Calculated properties

formula & symmetry & system & functional & remark & hole mass (harmonic mean over directions) [m_e] \\
\hline
CH4N2Se & Pnma & on the lattice of CH4N2S & r2SCAN+D3(BJ) & doubtful & 0.931 \\
Lu2 S3 & Pnma, orthorhombic & lattice fixed to that of Bi2S3 & r2SCAN+D3(BJ) & doubtful & 1.477 \\
Al8As7Sb & I-42m & - & DFT-PBEsol & - & 0.240 \\
Cs1 F4 Sb1 & C2, monoclinic & lattice fixed to that of CsAsF4 & DFT (LDA) & - & 5.896 \\
F6 Ga1 Ru1 & R-3, rhombohedral & - & DFT-HSE06 & doubtful & 9.128 \\
F8 Tl1 V1 & Amm2, orthorhombic & ε_[001] = +2%, uniaxial & BEEF-vdW & doubtful & 0.961 \\
Hf1 O4 Si1 & I41/amd, tetragonal & - & GLLB-SC & - & 2.431 \\
Co1 In1 Mg1 Zr1 & F-43m, cubic & lattice fixed to that of MgZrIrIn & r2SCAN+rVV10 & - & 1.047 \\